Simulation summary

When the reaction Si-H + H2S → Si-SH + H2 of one molecule with one Si-H bond in a-Si:H supercell of composition H12Si108 (hydrogen atomic fraction 10%) (single Si–H bond (1.49 Å) chosen for a low TS energy, attacked Si with 1 H and 3 Si neighbours, leaving H with 1 Si neighbours) is calculated with r2SCAN+rVV10 (remark: barely checked against measurements; a learned potential made the glass; other bonds change too; probably about 0.2 eV too low, to judge by coupled cluster on molecules), the barrier height from the molecule's lowest-energy configuration adjacent to the bond is 1.73 eV.

We ran DFT-PBEsol on a single Bi adatom at a B step (with a triangular microfacet) of Rh(111) (remark: the same calculation in r2SCAN+rVV10 missed its lab check on metal adatoms) and found that its adatom adsorption energy at the lower step edge, referenced to the isolated atom (negative if bound) is -5.356 eV.

When interstitial F in alpha-Al2O3 (space group R-3c) (charge +1) is calculated with r2SCAN + T-matrix (remark: not checked against measurements; the defect's scattering is probably a little low; a charged defect's resonance can depend on the cell's size), the lowest resonant phonon-scattering frequency, sharp or broad, from the scattering phase shifts is 4.1 THz.

We ran r2SCAN+rVV10 on a freestanding (101)-oriented tetragonal ZrO2 (P42/nmc) thin film with a thickness of 6 cation layers (hkl for a, b, c = 3.6, 3.6, 5.2 Å, (1×2) lateral supercell, no adsorbates, 2 La_Zr and 1 V_O in each 91 Å² surface cell, dopants in cation layer 1) (remark: this method missed its lab check; the doped film is only metastable with the dopants in the middle) and found that its segregation energy E_seg relative to the centre of the film (negative if favourable) is -1.722 eV per La.

We ran binary-encounter-Bethe (BEB) theory on G0W0 levels//ωB97X-D3(BJ) on gaseous Mo(NtBu)2Br2 (name: dibromobis(tert-butylimido)molybdenum) (remark: not checked against measurements) and found that its total ionization cross section at an incident electron energy of 70 eV is 40.9 Å², its total ionization cross section at an incident electron energy of 100 eV is 39.4 Å², its total ionization cross section at an incident electron energy of 200 eV is 30.8 Å², its total ionization cross section at an incident electron energy of 500 eV is 17.8 Å² and its total ionization cross section at an incident electron energy of 1000 eV is 10.8 Å².

When Mg_In point defect close to the interface of amorphous HfO2 on amorphous In3GaZn2O8 (d = 1.1 Å from interface 2 into a-In3GaZn2O8, local coordination 6 × O) is calculated with DFT-HSE06 (remark: one site in one model; a metastable level; the glass itself may hold the carrier; involves a charge at which the stack's own anions bond to each other; not converged with the cell's size; this method missed its lab check), the Fermi level above the amorphous In3GaZn2O8 VBM at which charge states +1 and 0 have equal formation energy is 1.76 eV, the separation between the amorphous In3GaZn2O8 conduction-band edge and the +1/0 trap level, E_C − E_t is 0.50 eV, the Fermi level above the amorphous HfO2 VBM at which charge states +1 and 0 have equal formation energy is 1.76 eV and the separation between the amorphous HfO2 conduction-band edge and the +1/0 trap level, E_C − E_t is 3.79 eV.

When gaseous NbF4(OtBu)⁻ (doublet, anion of: (tert-butoxo)tetrafluoroniobium) is calculated with ωB97X-D3(BJ), the Nb partial atomic charge (Hirshfeld) is 0.80 e, the min. signed Hirshfeld charge on one F atom is -0.40 e, the most positive fluorine Hirshfeld atomic charge is -0.33 e, the sum of Hirshfeld atomic charges over the tert-butoxido ligand is -0.38 e, the Hirshfeld ρ_s(Nb) is 0.81 and the min. Hirshfeld spin on one F atom is 0.01.

We ran DFT-PBEsol on perovskite SrZrO3:Sn (2 Sn_Zr per 8 f.u.) (monodomain at 0 K and constant strain, one unstressed quasi-random configuration, SG P21/m, pseudocubic lattice parameters a ≤ b ≤ c) (remark: not checked against measurements) and found that its ε_r along a between E = −1 and +1 MV/cm is 33.5, its P_ind along a at 1 MV/cm is 2.87 μC cm⁻² and its stored energy density at 1 MV/cm along a is 1.45 J/cm³.

When a parallel bilayer of GaSe-type AlS sliding from AbbA BccB to AbbA CaaC stacking (sites lettered from the bottom, anions in capitals) is calculated with rev-vdW-DF2 (remark: not checked against measurements), the line energy of a shear domain wall in the Frenkel-Kontorova model is 0.660 eV/nm, the tensile domain wall energy (Frenkel-Kontorova model) is 1.072 eV/nm and the tensile domain wall width (Frenkel-Kontorova model) is 7.16 nm.

We ran rev-vdW-DF2 on cleavage of hydrogen from surface-bound CH2CH(CH2)NH, with CH2CH(CH2)N and H both staying adsorbed, on NiAl(100) terminated by aluminum (remark: not checked against measurements) and found that its reaction energy E_rxn, non-interacting separate adsorbates is 0.30 eV.

We ran r2SCAN on r2SCAN+rVV10 geometries on a C atom (bonded to 2 H, C and Al; C-C 1.54 Å, C-Al 1.97 Å; one of 2 alike) of intact adsorbed AlEt3 on β-Si3N4(0001) slab terminated by 6.0 OH and 6.0 NH per square nanometer of surface (coverage 0.67 × 10¹⁴ cm⁻²) (remark: the surface is metastable, as it has a lower form) and found that its C Bader charge (ground state) is -0.62 e, its Bader charge on C in the core-hole state, including the charge of the hole is -1.30 e, its increase in the adsorbate's Bader electron population with the core hole (an overestimate of the charge transfer) is 0.07 and its range of initial-state C 1s core-level shifts among like atoms (max − min) is 0.18 eV.

When the reaction Al(CH3CH(CH2)CH3)3I* + Cu* → Al(CH3CH(CH2)CH3)2I* + Cu(CH3CH(CH2)CH3)* on Al/Cu-terminated η2-CuAl(001) (axes b < c < a) is calculated with r2SCAN+rVV10//rev-vdW-DF2 (remark: this method puts whole depositions too far uphill), the reaction energy E_rxn, non-interacting separate adsorbates is -1.18 eV.

When N hopping between interstitial positions in Al3Ni2 (space group P-3m1) (fastest diffusion direction, in the (001) plane, p(NH3) = p(H2) = 1 bar, assuming a dilute solution and no compound formation) is calculated with r2SCAN+rVV10 + harmonic transition-state theory on rescaled r2SCAN geometries and vibrations (remark: not checked against measurements; the lowest interstitial has a host atom off its site, which may take a high barrier to reach; in the undisturbed crystal it would dissolve less, bind to vacancies more strongly and perhaps move faster; the barrier within one plane is at rougher settings; one hop wasn't confirmed by a DFT saddle, so a barrier may be higher; reaching this path from the most stable site may cost more), the log₁₀ of the permeability Φ (atoms m⁻¹ s⁻¹) at 100 °C is -2.8, the log₁₀ of the permeability Φ (atoms m⁻¹ s⁻¹) at 400 °C is 8.7 and the log₁₀ of the permeability Φ (atoms m⁻¹ s⁻¹) at 800 °C is 14.3.

When a free-standing [100] nanowire (d = 1.08 nm) of AlSc (space group Pm-3m) (16-atom Al8Sc8 repeat unit) is calculated with DFT-r2SCAN (remark: magnetic here, unlike the bulk, perhaps spuriously; functionals differ widely on its moments; its moments gain little, and may vanish with more k-points), the Fermi-level DOS per atom is 0.450 states/(eV atom).

When a Cl atom (in BCl2; bonded to B, and to Ti of the surface; one of 2 alike) of the adsorbed product of the step BCl3 → BCl2* + Cl* on bare (100) face of TiN (coverage 0.86 × 10¹⁴ cm⁻²) is calculated with PBEsol ΔSCF on r2SCAN+rVV10 geometries (remark: its lab check passed, but had no case like this; the product may have lower forms), the BE(Cl 2p3/2) relative to the Fermi edge with single-line experimental calibration is 199.70 eV.

When an O atom (bonded to 1 In and 3 Zn; 3.86 Å from the defect) at an O vacancy holding one H (charge +1; as H on metal; the missing O was bonded to 3 In and 1 Zn; nearest metals In at 2.0 Å, In at 2.3 Å, Zn at 2.6 Å, In at 2.7 Å and In at 3.6 Å) in amorphous indium-zinc oxide (1:3 In:Zn) is calculated with DFT-r2SCAN (remark: such values missed their lab check; a learned potential made the glass), the C_Q(¹⁷O) is 2.40 MHz and the η_Q is 0.79.

When gaseous AlCl3(py) (name: trichloro(pyridine)aluminium) is calculated with binary-encounter-Bethe (BEB) theory on G0W0 levels//ωB97X-D3(BJ) (remark: not checked against measurements), the Maxwellian EII rate coefficient at kT_e = 2 eV is 5.1e-16 m³/s, the Maxwellian EII rate coefficient at kT_e = 3 eV is 4.8e-15 m³/s, the Maxwellian EII rate coefficient at kT_e = 5 eV is 3.3e-14 m³/s and the Maxwellian EII rate coefficient at kT_e = 10 eV is 1.8e-13 m³/s.

We ran DFT-PBEsol on the band of the Hf-Cl stretch of Cl bonded to Hf (one mode per cell) at the reacting site after the step Zn-O-H* + HfCl4 → Zn-O-HfCl3* + HCl (earlier: ZnMe2 binds at O-H and loses Me as CH4, then H2O replaces the grafted group's Me with OH, releasing CH4) on α-cristobalite SiO2(101) with 4.9 single silanols per nm² (1.6 nm² cell) (remark: the product may have lower forms) and found that its bond length averaged over the stretching bonds is 2.359 angstrom.

We ran G0W0@ωB97X-D3(BJ)//ωB97X-D3(BJ) on gaseous RhI4 (name: rhodium tetraiodide) (remark: not checked against measurements) and found that its E_B of occupied level 19 (numbered from the HOMO, degenerate levels grouped) is 12.4 eV, its E_B of occupied level 20 (numbered from the HOMO, degenerate levels grouped) is 12.6 eV, its E_B of occupied level 21 (numbered from the HOMO, degenerate levels grouped) is 12.6 eV, its E_B of occupied level 22 (numbered from the HOMO, degenerate levels grouped) is 12.9 eV, its E_B of occupied level 23 (numbered from the HOMO, degenerate levels grouped) is 21.0 eV and its E_B of occupied level 24 (numbered from the HOMO, degenerate levels grouped) is 21.2 eV.

We ran DFT-r2SCAN on an O atom (neighbours Ga at 1.93 Å (which has 3 O), Ga at 1.93 Å (6 O), In at 2.19 Å (6 O); 3.29 Å from the defect) at an O vacancy with one H 3.2 Å away (charge -1; as H on metal; the missing O was bonded to 3 In and 1 Ga; the metals nearest to the vacant site are Ga at 1.7 Å, In at 1.8 Å, In at 2.5 Å, Ga at 3.6 Å and Ga at 3.7 Å) in amorphous In-Ga oxide (In:Ga = 1:1) (remark: such values missed their lab check; a learned potential made the glass; metals trap two of the electrons, and in HSE06 such forms are almost never as stable as charge +1) and found that its C_Q(¹⁷O) is -2.29 MHz and its η_Q is 0.86.

We ran r2SCAN-D4//ωB97X-D3(BJ) on the post-reactive complex for RuF5 + GeH4 → RuHF4 + GeH3F (ligand exchange, gas phase) (spin multiplicity 4) (remark: not checked against measurements) and found that its relative enthalpy at 298 K (vs. separated reactants) is -180.4 kJ/mol.

When interstitial Zn in TiB2 (space group P6/mmm) is calculated with PBEsol on r2SCAN geometries (remark: not checked against measurements; may not be converged with the cell's size; it pushes an atom of B off its site), the solution energy of Zn relative to bulk Zn is 8.77 eV.

When a slab model of the orthorhombic Pca21 Hf0.5Zr0.5O2 (101) surface (free-standing, 8 cation layers) (polarization along c, alternating Hf and Zr planes, biaxially strained by +3%, passivated with 1 OH⁻ (positive face) and 1 H⁺ (negative face) per 39 Å² cell) is calculated with HSE06 on r2SCAN+rVV10 geometries (remark: not checked against measurements; includes the effect of the field from its faces' net charge; the bare film is only metastable), the E_ads per charge pair put on the faces of the bare film by taking up H2O (negative if favourable) is -2.180 eV.

When an O atom (bonded to 2 Ga and 2 Zn; 2.81 Å from the defect) at interstitial H (charge -1; as a hydroxyl; nearest metals Zn at 2.3 Å, Ga at 2.4 Å, Zn at 2.9 Å, Ga at 2.9 Å and Ga at 3.1 Å) in amorphous gallium-zinc oxide (2:1 Ga:Zn) is calculated with LAK on r2SCAN geometries (remark: such values missed their lab check; a learned potential made the glass; metals trap two of the electrons; includes a lasting rearrangement of the glass), the C_Q(¹⁷O) is 2.13 MHz.

When the (Si_{Hf} + Si_{Hf}) complex in o-HfO2 (space group Pca21) (charge -2, C1 symmetry, local vibrational mode: the highest of 7) is calculated with HSE06 at r2SCAN's lattice (remark: its lab check passed, but had no case like this), the harmonic vibrational frequency is 964 cm⁻¹.

We ran DFT-r2SCAN on La-doped cubic SrTiO3 (Pm-3m) with 12.5% of the Sr sites substituted (2.1×10²¹ cm⁻³) (periodic array of neutral dopants, at the undoped r2SCAN lattice, site symmetry m-3m) (remark: not checked against measurements; forms that distort the whole host were lower) and found that its interatomic distance from La averaged over its first nearest neighbors (1NN) is 2.718 angstrom, its La off-centering distance is 0.00 angstrom and its average distance from the original host atom to its nearest neighbors before substitution is 2.762 angstrom.

We ran r2SCAN + harmonic transition-state theory on the •Si≡Si_2O defect in the near-interface region of HfO2/SiO2 on (001)-oriented Si (structural model 2) (0.5 Å into the Si from interface 4, the lower (001) face of Si against SiO2, total charge 0, reaction: Si-H → H in one of that atom's back bonds) (remark: one path at one site in one model; only H's modes are counted; no tunnelling; the same calculation in HSE06 missed its lab check) and found that its KIE (k_H/k_D) of the forward reaction at 125 °C is 1.8 and its KIE (k_H/k_D) of the forward reaction at 400 °C is 1.6.

When the reaction HCl(g) → HCl(surface, split or whole) on originally adsorbate-free Ge(100) with buckled dimer rows in p(2×2) order, with 6.3 HCl nm⁻² added by adsorption (A = 1.28 nm² per surface cell) is calculated with HSE06//r2SCAN+rVV10 (remark: r2SCAN+rVV10 missed its lab check on metals; a rebuilt layer, which a real surface needn't reach), the interval-averaged reaction energy (coverage from 4.7/nm² to the current coverage) is -0.30 eV.

When the reaction AsH2C(CH3)3(g) → AsHC(CH3)3* + H* (dissociative adsorption) at the two atoms of one dimer (bare As and bare As) on clean GaAs(001) beta2(2x4) (top dimer, 2.55 nm² surface cell) is calculated with HSE06-D3(BJ)//r2SCAN+rVV10 (remark: not checked against measurements; the adsorbed state is at another site), the precursor-state adsorption energy before reaction (negative = bound) is -1.44 eV.

When the (B_{Al} + Li_{Al}) complex in wurtzite AlN (space group P63mc) (C1-symmetric defect with net charge -2) is calculated with RPBE at r2SCAN's lattice, the shortest B–N bond length at the defect is 1.552 angstrom.

We ran r2SCAN+rVV10 on the ligand transfer F* + AlCl3 → Cl* + AlFCl2, which hands Cl to a top Li atom (originally bonded to 5 F) on LiF(100) facet (A = 1.18 nm² per surface cell) and found that its Bader charge of the reacting Li atom at the transition state is 0.92 e, its Bader charge of the reacting F atom at the transition state is -0.93 e, its Bader charge of the reacting Al atom at the transition state is 2.53 e and its Bader charge of the reacting Cl atom at the transition state is -0.86 e.

When an O atom (bonded to 4 Hf at 2.08 to 2.30 Å; 3.8 Å from the defect's centre; 4.1 Å into the monoclinic HfO2(010) from the electrode's outer plane) at interstitial N (1.2 Å outside the electrode's outer plane) in a stack of m-HfO2(010) between Pt(111) electrodes is calculated with r2SCAN ΔSCF (remark: atoms' shifts narrowly missed their lab check; one small model of the interface), the O 1s BE shift vs. the same atom without the defect is 0.05 eV.